Simulation summary

[r²SCAN+rVV10] MoS2Se2W (P-6m2), superlattice with a 2 + 2 repeat: electron band mass = 0.41 m0
[DFT-PBEsol] Li2SrNb2O7 (I4/mmm): electron band mass = 0.40 m0
[DFT-PBEsol] STeZn2 (P-4m2): electron band mass = 0.12 m0
[LAK] AgO3Ta (R-3c): electron band mass = 0.50 m0
[DFT-PBEsol] AlGaPAs (Pmm2), 1 + 1 superlattice: electron band mass = 0.31 m0
[GLLB-SC] AlAs2Ga (P3m1), superlattice with a 1 + 1 repeat: electron band mass = 0.09 m0
[DFT-PBEsol] MgN4Si2Sn (Cm): electron band mass = 0.55 m0
[DFT-PBE] AlGaP2 (P-4m2), superlattice with a 1 + 1 repeat (remark: doubtful): electron band mass = 0.49 m0
[DFT-PBEsol] CuAu-ordered AlGaN2 (P-4m2), superlattice with a 1 + 1 repeat: electron band mass = 0.25 m0
[PW91] Zn2GeSe2S2 (Fmm2), 1 + 1 superlattice (remark: doubtful): electron band mass = 0.46 m0
[DFT-PBE] SeTeZn2 (P3m1): electron band mass = 0.08 m0
[DFT-PBEsol] CdSSeZn (P3m1): electron band mass = 0.10 m0
[RPBE] Al2B2N2AsP (P3m1), 1 + 1 superlattice: electron band mass = 0.27 m0
[DFT-PBE] HgS2Zn (Pmn21): electron band mass = 0.10 m0
[DFT-PBEsol] RbAuTe (Pmma): electron band mass = 0.45 m0
[DFT (LDA)] matlockite-type BaFI: electron band mass = 0.47 m0
[PBE+D3(BJ)] SiGeN2O (Cm), 1 + 1 superlattice: electron band mass = 0.46 m0
[DFT (LDA)] Sc4AlInN6 (Pmmm), 1 + 1 superlattice (remark: doubtful): electron band mass = 0.36 m0
[DFT-PBEsol] CsCl-type CsI (Pm-3m): electron band mass = 0.27 m0; vs experimental value: electron mass = 0.96 m_e (CsCl type, polaron mass)
[DFT (r2SCAN)] LaYAl2O6 (R32), 1 + 1 superlattice: electron band mass = 1.64 m0
[DFT (LDA)] 4H-SZn: electron band mass = 0.17 m0; vs experimental value: SZn (hexagonal (C6v)): electron mass = 0.28 m_e (single crystal)
[DFT-PBEsol] AlGaIn2P4 (P-4m2), superlattice with a 1 + 1 repeat: electron band mass = 0.12 m0
[GLLB-SC] As2Pd (C2/c) (remark: doubtful: the k-points may have missed a band edge, or a crossing of bands): electron band mass = 0.17 m0
[PW91] AsCa4OP (P4/mmm), superlattice with a 2 + 2 repeat: electron band mass = 0.27 m0
[GLLB-SC] BaO6PbTi2 (Pmm2), superlattice with a 1 + 1 repeat: electron band mass = 0.94 m0
[DFT-PBEsol] CdPb3S4 (R-3m) (remark: doubtful): electron band mass = 0.24 m0
[DFT-PBE] chalcopyrite CuGaS2: electron band mass = 0.12 m0; vs experimental value: electron mass = 0.13 m_e (phase-shift-difference)
[DFT (r2SCAN)] CsSnIClBr (Pmmm), 1 + 1 superlattice: electron band mass = 0.09 m0
[DFT-PBE] 3C-AlN: electron band mass = 0.38 m0
[DFT-PBEsol] AgAlSSe (I212121), superlattice with a 1 + 1 repeat: electron band mass = 0.17 m0
[GFN1-xTB (tight binding)] 2H-Se2W: electron band mass = 0.56 m0
[PBE+D3(BJ)] Ga2In2SSe3 (P3m1): electron band mass = 0.10 m0